Simulation summary

Formula  Symmetry  Case  Theory  Theoretical Eg^dir [eV]
zinc-blende tin carbide  -  -  r²SCAN  0.973
Sr2ZrTiO6  Amm2  -  HSE  4.591
Al4PSb2As  Pmm2, orthorhombic  2 GPa  B3LYP  1.934
Al4P3N  P-43m, cubic  -  GW (G0W0 from PBE)  1.338
AlGa3B4N4P4  P-6m2, hexagonal  -  optB88-vdW  0.496
Zn4SnGeSi2N8  P1  -  HSE06@PBE  3.317
ordered Ga0.5Al0.5N  P3m1, trigonal  biaxial ε∥ = -0.5%, (0001) plane  revTPSS  2.653
Ba2ZrHfO6  P4/mmm, tetragonal  -  GW (G0W0 from PBE)  4.842